DFT results

When orthorhombic tungsten vanadium carbide W₃VC₄ (space group Amm2, orthorhombic) is calculated with PET-MAD-S 1.6 (machine-learned potential), the enthalpy of formation is -0.29 eV/atom. When CsBiSTe (space group R3m) is calculated with RPA@r²SCAN, the enthalpy of formation is -0.82 eV/atom.